Simulation summary

* (010)-oriented Cs2Cd3S4 surface [Ccce]: r2SCAN+rVV10 surface energy per unit area 0.4 J/m^2
* (11-20)-oriented wurtzite GaAs surface: DFT-r2SCAN surface energy per unit area 0.6 J/m^2; vs expt.: GaAs (zinc-blende, F-43m): surface energy 0.86 J/m² ((110) face)
* K3NaSn4O6 [R3], (02-21) surface: DFT-r2SCAN surface energy per unit area 0.5 J/m^2
* (010)-oriented perovskite YGaO3 surface [Pnma]: DFT-r2SCAN surface energy per unit area 1.4 J/m^2
* (012)-oriented LiCuGa2O4 surface [Pc]: DFT-r2SCAN surface energy per unit area 1.2 J/m^2
* (0001)-oriented VTcSi4 surface [P6422]: DFT-r2SCAN (remark: may be polar) surface energy per unit area 2.0 J/m^2
* (100)-oriented Mg2Ir5ZnB2 surface [P4/mbm]: DFT-r2SCAN surface energy per unit area 2.2 J/m^2
* (11-20)-oriented Co2GaGe2 surface [P-3m1], no spin: DFT-PBEsol surface energy per unit area 1.3 J/m^2
* TaW2Co2NiB3 [P21/c], (110) surface, no spin: DFT-r2SCAN surface energy per unit area 3.6 J/m^2
* (001)-oriented Nb6O surface [P42/mnm]: DFT-r2SCAN surface energy per unit area 2.0 J/m^2
* (100)-oriented CaBiZnVO6 surface [Pnma]: DFT-r2SCAN surface energy per unit area 0.7 J/m^2
* SrIn2O4 [Pnma], (410) surface: DFT-r2SCAN surface energy per unit area 1.3 J/m^2
* (113)-oriented URh6Sn surface [P4/mmm]: DFT-r2SCAN surface energy per unit area 1.9 J/m^2
* (105)-oriented BaY2O2 surface [I4/mmm]: r2SCAN+rVV10 surface energy per unit area 0.8 J/m^2
* (210)-oriented Ta3B2 surface [P4/mbm]: DFT-r2SCAN surface energy per unit area 3.6 J/m^2
* (01-13)-oriented CdIn2As2Te surface [P3m1]: r2SCAN+rVV10 surface energy per unit area 0.6 J/m^2
* Al8B4C3 [R-3c], (10-11) surface: DFT-r2SCAN (remark: may be polar) surface energy per unit area 1.9 J/m^2
* YAl3C3 [P63/mmc], (0001) surface: r2SCAN+rVV10 (remark: may be polar) surface energy per unit area 2.1 J/m^2
* (103)-oriented CuGeSbTe surface [P-421m]: r2SCAN+rVV10 surface energy per unit area 0.6 J/m^2
* (111)-oriented Nb4FeOs3Sb4 surface [P-43m], no spin: DFT-r2SCAN (remark: may be polar) surface energy per unit area 1.9 J/m^2
* (311)-oriented Rb2HfO3 surface [Cmcm]: DFT-r2SCAN (remark: perhaps lowered by a distortion) surface energy per unit area 0.5 J/m^2
* (110)-oriented Al2SiSe surface [Pna21]: DFT-r2SCAN surface energy per unit area 0.7 J/m^2
* (110)-oriented Mg7MoInSn7Sb16 surface [P1]: r2SCAN+rVV10 surface energy per unit area 0.6 J/m^2
* HfAlSi [Cmcm], (131) surface: DFT-r2SCAN surface energy per unit area 1.6 J/m^2